Task: estimate the GGA-PBEsol result for polar orthorhombic (Pca21) HfO2 with Y on 12.5% of the cation sites and compensating vacancies on 3.12% of the O sites, with the dopants filling adjacent cation planes in turn, normal to the polar phase's b axis (stress-free, Hf28Y4O62 cell, uniform polarization reversal with the polar and spacer layers swapping roles) (remark: not checked against measurements).
Answer: energy barrier for polarization reversal 53.3 meV per formula unit, total energy change on polarization reversal with the dopant configuration frozen 34.7 meV per formula unit and Psp (half the switching charge along c) 41.9 μC/cm2

Q: What does r2SCAN+rVV10 give for polar o-Hf0.5Zr0.5O2 co-doped on the cation sublattice with Ge (3.12%) and Ce (3.12%) (stress-free, one quasi-random Hf15Zr15GeCeO64 cell, uniform polarization reversal through the tetragonal structure) (remark: not checked against measurements)?
A: The energy barrier for polarization reversal is 33.6 meV per formula unit, the total energy change on polarization reversal with the dopant configuration frozen is -5.1 meV per formula unit and the Psp (half the switching charge along c) is 48.4 μC/cm2.

Task: estimate the r2SCAN+rVV10 result for Hf0.5Zr0.5O2 (Pca2₁) doped with Sn at 6.25% of the cation sublattice ((111) film at +2% biaxial strain, one quasi-random Hf15Zr15Sn2O64 cell, lowest unconstrained path found for polarization reversal in 32 formula units) (remark: not checked against measurements).
Answer: energy barrier for polarization reversal 39.8 meV per formula unit

Task: estimate the DFT-LDA result for vacancy-compensated Ba-doped Pca2₁ Hf0.5Zr0.5O2, Ba on 3.12% of cation sites and vacancies on 1.56% of O sites ((111) film at 0% biaxial strain, one quasi-random Zr16Hf15BaO63 cell, uniform polarization reversal through the tetragonal structure) (remark: not checked against measurements).
Answer: energy barrier for polarization reversal 62.9 meV per formula unit, total energy change on polarization reversal with the dopant configuration frozen 49.7 meV per formula unit and Psp (half the switching charge along c) 50.1 μC/cm2

Task: estimate the GGA-PBEsol result for wurtzite GaN with Ca on 16.7% of the cation sites and Si on 16.7% of the cation sites ((0001) film at +2% biaxial strain, one quasi-random Ga32Ca8Si8N48 cell, lowest unconstrained path found for polarization reversal in 48 formula units) (remark: not checked against measurements).
Answer: energy barrier for polarization reversal 72.7 meV per formula unit

Q: What does r²SCAN give for FE o-phase HfO2 (Pca2_1) containing substitutional La (12.5% of cations, filling adjacent bc cation planes in turn) and compensating O vacancies (3.12% of O sites) (stress-free, Hf28La4O62 cell, uniform polarization reversal with oxygen crossing the cation planes, through Pbcm) (remark: not checked against measurements; includes an atom's hop to another site)?
A: The energy barrier for polarization reversal is 180.7 meV per formula unit, the total energy change on polarization reversal with the dopant configuration frozen is 0.0 meV per formula unit and the Psp (half the switching charge along c) is 62.6 μC/cm2.

Task: estimate the DFT-LDA result for Si-substituted wurtzite Al0.75Sc0.25N (cation-site fraction 6.25%) with compensating cation vacancies (cation-site fraction 2.08%) ((0001) film at -3% biaxial strain, one quasi-random Al32Sc12Si3N48 cell, lowest unconstrained path found for polarization reversal in 48 formula units) (remark: not checked against measurements).
Answer: energy barrier for polarization reversal 72.0 meV per formula unit

Q: What does r2SCAN+rVV10 give for Hf0.5Zr0.5O2 (polar orthorhombic, Pca2_1) co-doped with Al on 3.12% and Gd on 3.12% of cation sites, with charge-compensating vacancies on 1.56% of the O sublattice (stress-free, one quasi-random Hf15Zr15AlGdO63 cell, uniform polarization reversal with oxygen crossing the cation planes, through Pbcm) (remark: not checked against measurements)?
A: The energy barrier for polarization reversal is 132.4 meV per formula unit, the total energy change on polarization reversal with the dopant configuration frozen is 0.0 meV per formula unit and the Psp (half the switching charge along c) is 70.0 μC/cm2.

Task: estimate the DFT-LDA result for polar orthorhombic (Pca21) ZrO2 with Si on 3.12% of the cation sites and Ti on 3.12% of the cation sites (stress-free, one quasi-random Zr30SiTiO64 cell, lowest unconstrained path found for polarization reversal in 32 formula units) (remark: not checked against measurements; the polar phase is strongly distorted).
Answer: energy barrier for polarization reversal 0.2 meV per formula unit

Task: estimate the r²SCAN result for polar orthorhombic (Pca21) ZrO2 with Sn on 6.25% of the cation sites ((001) film at 0% biaxial strain, one quasi-random Zr30Sn2O64 cell, uniform polarization reversal with the polar and spacer layers swapping roles) (remark: not checked against measurements).
Answer: energy barrier for polarization reversal 36.8 meV per formula unit, total energy change on polarization reversal with the dopant configuration frozen 0.0 meV per formula unit and Psp (half the switching charge along c) 48.3 μC/cm2

Q: What does DFT-LDA give for ferroelectric orthorhombic HfO2 (space group Pca21) with 6.25% of the anion sites occupied by S (stress-free, Hf32O60S4 cell, uniform polarization reversal through the tetragonal structure) (remark: not checked against measurements; the tetragonal structure is distorted)?
A: The energy barrier for polarization reversal is 129.8 meV per formula unit, the total energy change on polarization reversal with the dopant configuration frozen is 0.0 meV per formula unit and the Psp (half the switching charge along c) is 66.1 μC/cm2.

Task: estimate the GGA-PBEsol result for AlN (wurtzite), Ga content 4.17% and La content 4.17% of cation sites (stress-free, one quasi-random Al44Ga2La2N48 cell, lowest unconstrained path found for polarization reversal in 48 formula units) (remark: not checked against measurements).
Answer: energy barrier for polarization reversal 80.7 meV per formula unit